Computed values

When a polar o-phase (Pca21) Hf0.5Zr0.5O2 (100) film with 6 layers of metal ions and vacuum on both sides (polar axis c, Hf and Zr in alternate planes, with 2 HF taken up on each face per 26 Å² cell) is calculated with HSE06 on r2SCAN+rVV10 geometries (remark: this method missed its lab check; sensitive to the arrangement of H; the k-mesh can miss a band edge), the ionisation energy from the bulk band edge (polarisation's positive face) is 8.30 eV and the ionisation energy from the bulk band edge (polarisation's negative face) is 8.50 eV.